DFT results

Ga2CdZnCu2S6 (P1, triclinic), (001) plane strained biaxially by +2.4%; PBEsol; m_e* 0.10 m0
wolframite-type magnesium molybdate; TASK; m_e* 2.01 m0
Ag2SrTe2 (I4/mmm, tetragonal); r²SCAN-L; m_e* 0.25 m0
AuAgK2Se2 (C2/m, monoclinic), constrained to the K2AgAuS2 lattice; EV93; m_e* 0.42 m0
Fe2BaAs4O14 (C2/c, monoclinic); PBEsol (remark: not the ground state; doubtful); m_e* 3.33 m0
CdPb2S2Se (Imm2, orthorhombic), applied [001]–[100] shear of +0.75%; r²SCAN (remark: doubtful); m_e* 0.19 m0
YInK2I6 (R3, rhombohedral); PBEsol; m_e* 0.71 m0
AuRb2Cs3SbP (R3m, rhombohedral); HSE06; m_e* 0.22 m0
ordered Zn0.75Hg0.25Se (Pmm2, orthorhombic); PBEsol; m_e* 0.05 m0
C20H16 (P-1), at 3 GPa; TPSS; m_e* 3.61 m0
Ca2ScTaO6 (P4/mmm); PBEsol (remark: doubtful); m_e* 0.42 m0
AlGaCu2O4 (P-3m1, trigonal), (0001) plane strained biaxially by +0.8%; LDA; m_e* 0.55 m0
spinel magnesium orthogermanate, at a pressure of 5 GPa; r²SCAN; m_e* 0.36 m0
Al5InSbAs5 (P3m1, trigonal); r²SCAN; m_e* 0.18 m0
LiICl2 (P6_3/mmc, hexagonal); r²SCAN; m_e* 0.56 m0
SrCaMoO5 (P1); PBEsol; m_e* 3.89 m0
ZnCdSr2O2S2 (P3m1, trigonal); BLYP; m_e* 0.25 m0
BaSbS2F (P2_1/c, monoclinic); rVV10 (remark: doubtful); m_e* 0.51 m0
In3Al2P3As2 (R3m), at 4 GPa; PBEsol; m_e* 0.36 m0
InF3 (R-3c), on the lattice of IrF3; mBJ; m_e* 0.62 m0
AlNaTe2 (P-3m1, trigonal); r²SCAN; m_e* 0.33 m0
PbMg2Se2Te (Cmc2_1, orthorhombic); HSE06; m_e* 0.42 m0
ordered Cd0.75Hg0.25Se (R3m, rhombohedral); SCAN (remark: doubtful: the gap is so narrow that the bands may be inverted); m_e* 0.03 m0
Ba5B3O9F (Cm); PBEsol; m_e* 0.56 m0